| formula | space group | system | method | remark | result |
|---|---|---|---|---|---|
| A-type La2O3 | - | Si_La–Al_La center, charge -1, C1 symmetry, local vibrational mode: the 2nd highest of 7, mainly a stretch of O-Si | PBEsol at r2SCAN's lattice | its lab check passed, but had no case like this; the structure may be metastable in r2SCAN | harmonic vibrational frequency 664 cm-1 |
| C | Fd-3m | Be on C's site, charge +1, 3 unpaired electrons, no free-carrier scattering, 1e20 defects/cm³ | PBEsol (partly with r2SCAN force constants) + T-matrix and Boltzmann transport | the same calculation in r2SCAN missed its lab check on dopants that give free carriers; leaves out scattering by the defect's spin or reorientation; from a small supercell, whose images affect the defect strongly | 300 K lattice thermal conductivity with phonon MFPs boundary-limited to 20 nm 65.0 W/(m·K); 300 K lattice thermal conductivity with phonon MFPs boundary-limited to 100 nm 185 W/(m·K); 300 K lattice thermal conductivity with phonon MFPs boundary-limited to 1000 nm 439 W/(m·K) |
| polar orthorhombic (Pca21) HfO2 with Er on 6.25% of the cation sites and compensating vacancies on 1.56% of the O sites | - | clamped to the polar phase's (111) plane at -2% biaxial strain, in its own lowest orientation, one quasi-random Hf30Er2O63 cell | r2SCAN+rVV10 | - | effective coordination number of erbium 6.3; d_mean(Er), bond length 2.228 Å; effective coordination number of hafnium 6.7; d_mean(Hf), bond length 2.115 Å; effective coordination number of oxygen 3.4; d_mean(O), bond length 2.119 Å |
| α-cristobalite SiO2(101) with 4.9 single silanols per nm² | - | reaction Zn-O-H* + InMe3 → Zn-O-InMe2* + CH4 (next cycle's ligand exchange; following O-H* + ZnMe2 → O-ZnMe* + CH4 and then O-ZnMe* + H2O → O-Zn(OH)* + CH4; the grafted Zn is bonded to one O and one OH of the surface), 1.63 nm² cell | r2SCAN+rVV10 | not checked against measurements | adsorption energy E_ads of the reactant (negative = exothermic) -1.12 eV |
| baddeleyite-type HfO2 | - | Li_i–Y_Hf center, charge -1, spin 1/2, about C1 symmetry, nucleus: Y with 7 O at 2.16 to 2.33 Å, part of the defect, 3.51 Å from the atom with the most spin | DFT-HSE06 | hardly checked against measurements for such a metal; this charge is never the stable one; the isotropic part lacks core polarization | ⁸⁹Y isotropic hyperfine coupling constant 0.12 MHz; anisotropic ⁸⁹Y hyperfine parameter b (A∥ = a + 2b) -0.08 MHz |
| model 2 of the a-SiO2/a-InGaZnO4 interface with a nearby O vacancy and added N | - | z = 0.5 Å into amorphous InGaZnO4, with z = 0 at interface 2 | TASK | one site in one model; one charge is only metastable; the glass itself may hold the carrier; includes a wider rearrangement of the stack; an unsure charge correction; the same calculation in HSE06 missed its lab check | (+5/+4) charge transition level above the VBM of amorphous InGaZnO4 -0.35 eV |
| P atom inserted into amorphous NbN | - | relaxed from the largest voids, site-averaged | PBEsol on r2SCAN geometries | the same calculation in r2SCAN missed its lab check; a learned potential made the glass; the glass settled further at some sites; single hops understate the barrier to diffusion | migration barrier of the lowest-energy single hop, relative to its starting site 1.13 eV; solution energy at the easiest hop's saddle against bulk P 1.71 eV |
| Al(CH3)Cl2(ads) on Ni2Al3(10-11) with Al termination | - | - | detailed balance with unit sticking on r2SCAN+rVV10//rev-vdW-DF2 | the same calculation in rev-vdW-DF2 missed its lab check on binding energies | base-10 logarithm of the desorption rate constant in s⁻¹ at 200 °C -8.5; base-10 logarithm of the desorption rate constant in s⁻¹ at 300 °C -4.1; base-10 logarithm of the desorption rate constant in s⁻¹ at 400 °C -1.0 |
| gaseous LaCp2 | - | name: bis(cyclopentadienyl)lanthanum | ωB97M-V//ωB97X-D3(BJ) | a ground state's spin is unsure; spin-contaminated | La 6s character of the excess-electron orbital in the relaxed anion 49 %; La 5d character of the excess-electron orbital in the relaxed anion 16 %; contribution from outside the free atoms' occupied shells to the extra electron's orbital in the optimised anion 30 %; root-mean-square radius of the excess electron's orbital at the optimized anion geometry 3.6 Å |
| a free-standing (-111) film of 6 cation layers cut from monoclinic (P21/c) ZrO2 | - | bare, doped with 1 Zn for Zr and 1 O vacancy per 44 Å² cell, dopants in the second cation layer | r2SCAN+rVV10 | this method missed its lab check | E_seg (vs. film center, < 0 favorable) -0.638 eV per Zn |
| single substitutional S impurity in the surface plane of Ti(0001) | - | - | BEEF-vdW on rescaled rev-vdW-DF2 geometries | the same calculation in rev-vdW-DF2 missed its lab check on pure metals; magnetic, but relaxed without spin | formation energy of substitutional S on the Ti site relative to H2S(g) − H2(g) and Ti(s) -2.67 eV; energy of segregation from the corresponding site 4.5 Å deep to this site (negative if favorable) -1.61 eV |
| Co(CO)3(NO)(ads) → Co(CO)3(ads) + NO(ads) on CoSi2(111) (Si termination, H precoverage 8.1 nm⁻²) | - | 1.12 nm² of surface per periodic cell | harmonic transition-state theory on optB88-vdW//rev-vdW-DF2 | the same calculation in rev-vdW-DF2 missed its lab check on clean surfaces' barriers; the layer rearranges into a lower form than its reference; counts from the reactant's rearranged layer; the top may be too high, as its layer is in a higher form than the reactant's; DFT didn't follow the whole path; may be too fast, as any rise to the separated fragments isn't counted | log10 k_f(200 °C) in s⁻¹ 8.1; log10 k_f(300 °C) in s⁻¹ 8.6; log10 k_f(400 °C) in s⁻¹ 9.0 |
| a free-standing (001) film of 6 cation layers cut from antipolar orthorhombic (Pbca) Hf0.5Zr0.5O2 | - | indexed on a 10.0 × 5.2 × 5.1 Å cell, Hf and Zr in alternate planes, bare, doped with 1 Ti for Hf per 53 Å² cell, dopants in the second cation layer | r2SCAN+rVV10 | not checked against measurements; includes a lasting rearrangement of the host | average bond-vector change from doping in cation layer 1, counting from the doped side 0.37 Å; average bond-vector change from doping in cation layer 2, counting from the doped side 0.34 Å; average bond-vector change from doping in cation layer 3, counting from the doped side 0.17 Å; average bond-vector change from doping in cation layer 4, counting from the doped side 0.03 Å; average bond-vector change from doping in cation layer 5, counting from the doped side 0.01 Å; average bond-vector change from doping in cation layer 6, counting from the doped side 0.01 Å |
| diamond-cubic Ge | - | Li_i–Al_Ge center, exp. lattice, q = 0, C3v | RPBE | - | bond length r(Li–Al) at the defect centre (64-site cell, one-point Brillouin-zone sampling) 2.549 Å; mean Al–Ge distance over 4 neighbors of the defect Al atom in a 64-site cell with one k-point 2.455 Å |
| CH3OH* dissociation to CH2OH* + H* on CH2CHCHCH2/Ru(0001) with 2.0 CH2CHCHCH2 species/nm² | - | 1.02 nm² of surface per periodic cell | optB88-vdW//rev-vdW-DF2 | not checked against measurements | Δ_rE for separately adsorbed species -0.12 eV |
| amorphous Ga-Zn oxide (Ga:Zn = 2:1) | - | O atom (bonded to 2 Ga and 2 Zn; 2.51 Å from the defect) at an O vacancy holding two H (charge 0; as two H on metals; the missing O was bonded to 2 Ga and 2 Zn; nearest metals Ga at 2.2 Å, Ga at 2.4 Å, Zn at 2.5 Å, Zn at 2.6 Å and Ga at 3.6 Å) | LAK on r2SCAN geometries | such values missed their lab check; a learned potential made the glass | ¹⁷O quadrupolar coupling constant C_Q -3.12 MHz |